Formula; Space group; Case; Method; Density of states within about 0.2 eV of the Fermi level [states/eV per atom]; Mean Fermi velocity [10⁵ m/s]; Energy relative to the unstrained cell [meV/atom]; Uniaxial stress, positive in tension [GPa]
LuAl; Pm-3m, cubic; +1.6% uniaxial strain along [001], other dimensions held; optB86b-vdW; 0.426; 6.374; 1.343; 1.244